Simulation summary

orthorhombic Ti4Pt3NiGe4 in Amm2, orthorhombic, neutral vacancy on the Ge sublattice (V(Ge)) (next to 4 Pt), relative to the pure elements, supercell of 24 atoms by DFT (r2SCAN) -> formation enthalpy 3.71 eV
CsKMoOF5 in Imm2 by hybrid DFT (HSE06) -> volume 20.7 Å3/atom
Co2FeAl in Fm-3m, Ag substituting for Fe, 1 in 8 by DFT-PBEsol -> electronic DOS in a window of about ±0.4 eV centered on the Fermi energy 0.523 states/eV per atom, electron spin polarization in an energy window around EF -6.45 %, cell spin magnetic moment 33.95 μB, largest local spin magnetic moment μ_spin 2.745 μB
rhombohedral LaSAt in R-3m, rhombohedral by DSH -> calculated largest gap near EF 3.693 eV, calculated E_gap (HOMO-LUMO) 3.693 eV